Simulation summary

Hf2In5 (P4/mbm) / r2SCAN+rVV10 / volume 22.9 Å³/atom
NaCuMnTe2 (P3m1) / r2SCAN+rVV10 / magnetic moment 0.00 μB/atom
vanadium digermanide (P6222), gallium dissolved at low concentration / DFT (r2SCAN) / heat of solution of Ga -0.22 eV / heat of solution of Ga at saturation -0.06 eV / change of volume by one atom of Ga -0.4 Å³ / excess of the heat at saturation over that from the element 0.16 eV
Sc3Ag4Al4(110) surface (Immm) / DFT (r2SCAN) / surface energy 1.33 J/m2